crystal & symmetry & functional & width of hyperbolic range [eV] & mean interband ε2 from 800 to 2500 nm \\
\hline
Ti$_3$Pt$_2$Ga$_3$ & P$\bar{6}$2m & DFT (r2SCAN) & 0.00 & 51 \\